DFT results

wurtzite GaN with B on 2.08% of the cation sites, stress-free, one quasi-random Ga47BN48 cell, single domain / r2SCAN+rVV10 (remark: not checked against measurements) / piezoelectric stress coefficient e33 0.76 C/m2 / piezoelectric stress coefficient e31 -0.43 C/m2 / piezoelectric stress coefficient e15 -0.30 C/m2 / e31,f -0.62 C/m2
wurtzite GaN co-doped with Sr (8.33% of cation sites) and Si (8.33% of cation sites), unstressed single-domain crystal, disorder represented by a single Ga40Sr4Si4N48 quasirandom cell / DFT (PBEsol) (remark: not checked against measurements) / piezoelectric stress coefficient e33 0.95 C/m2 / piezoelectric stress coefficient e31 -0.32 C/m2 / piezoelectric stress coefficient e15 -0.33 C/m2 / e31,f -0.63 C/m2
wurtzite AlN with Mg on 4.17% of the cation sites and Ti on 4.17% of the cation sites, stress-free, one quasi-random Al44Mg2Ti2N48 cell, single domain / r2SCAN meta-GGA (remark: not checked against measurements) / piezoelectric stress coefficient e33 1.56 C/m2 / piezoelectric stress coefficient e31 -0.57 C/m2 / piezoelectric stress coefficient e15 -0.28 C/m2 / e31,f -1.05 C/m2
ZrO2:Be (Pca2₁, 3.12% cation-site substitution, 1.56% of O sites vacant for charge balance), cell and ions relaxed to zero stress, single Zr31BeO63 SQS cell, single-domain state, 1 along the long axis, 3 along P measured from the fluorite phase / DFT-LDA (remark: not checked against measurements) / piezoelectric stress coefficient e33 -2.90 C/m2 / piezoelectric stress coefficient e31 -0.71 C/m2 / piezoelectric stress coefficient e32 -2.36 C/m2 / piezoelectric stress coefficient e15 0.30 C/m2 / piezoelectric stress coefficient e24 0.89 C/m2